{"compound": "Mn2Al2SiGe", "space_group": "P4mm", "system": "1 + 1 superlattice", "method": "BLYP", "electronic DOS in a window of about ±0.4 eV centered on the Fermi energy [states/eV per atom]": 0.532, "spin polarization around the Fermi energy [%]": -44.12, "largest single-site spin moment (m_max) [μ_B]": 1.634}
{"compound": "SnMoNi6", "space_group": "Pmm2", "system": "1 + 1 superlattice", "method": "GGA-PBE", "electronic DOS in a window of about ±0.4 eV centered on the Fermi energy [states/eV per atom]": 0.838}
{"compound": "WMo2", "space_group": "Fmmm", "method": "GGA-PBEsol", "electronic DOS in a window of about ±0.4 eV centered on the Fermi energy [states/eV per atom]": 0.589}
{"compound": "tetragonal MnNi3Al2Zn2", "space_group": "P4mm, #99", "system": "2/2 superlattice", "method": "r²SCAN", "electronic DOS in a window of about ±0.4 eV centered on the Fermi energy [states/eV per atom]": 0.451, "spin polarization around the Fermi energy [%]": -9.66, "largest single-site spin moment (m_max) [μ_B]": 3.110}
{"compound": "Ag3Au3In2", "space_group": "P-6m2", "method": "LDA", "remark": "doubtful: the average over energy may be far from the value at the Fermi level itself, and can even change the other way", "electronic DOS in a window of about ±0.4 eV centered on the Fermi energy [states/eV per atom]": 0.322}
{"compound": "B27 TiSi", "method": "rev-vdW-DF2", "electronic DOS in a window of about ±0.4 eV centered on the Fermi energy [states/eV per atom]": 0.420}
{"compound": "cubic Cr", "space_group": "Im-3m, #229", "method": "revPBE", "electronic DOS in a window of about ±0.4 eV centered on the Fermi energy [states/eV per atom]": 0.722}
{"compound": "tetragonal rutile VO2", "method": "GGA-PBE", "electronic DOS in a window of about ±0.4 eV centered on the Fermi energy [states/eV per atom]": 0.523, "spin polarization around the Fermi energy [%]": 78.76, "largest single-site spin moment (m_max) [μ_B]": 0.910}
{"compound": "trigonal Mn3Fe3SnGe", "space_group": "P3m1, #156", "system": "2/2 superlattice", "method": "LDA", "electronic DOS in a window of about ±0.4 eV centered on the Fermi energy [states/eV per atom]": 1.034, "spin polarization around the Fermi energy [%]": 8.86, "largest single-site spin moment (m_max) [μ_B]": 1.814}
{"compound": "tetragonal ordered Sr0.5Ca0.5FeO2", "space_group": "P4/mmm, #123", "system": "2/2 superlattice", "method": "r²SCAN", "electronic DOS in a window of about ±0.4 eV centered on the Fermi energy [states/eV per atom]": 0.332, "spin polarization around the Fermi energy [%]": -65.70, "largest single-site spin moment (m_max) [μ_B]": 3.268}
{"compound": "orthorhombic FePdNi2", "space_group": "Pmm2, #25", "method": "LDA", "electronic DOS in a window of about ±0.4 eV centered on the Fermi energy [states/eV per atom]": 0.952, "spin polarization around the Fermi energy [%]": -60.48, "largest single-site spin moment (m_max) [μ_B]": 2.993}
{"compound": "orthorhombic Hf2PtAl", "space_group": "Pmmm, #47", "method": "GGA-PBEsol", "electronic DOS in a window of about ±0.4 eV centered on the Fermi energy [states/eV per atom]": 0.828}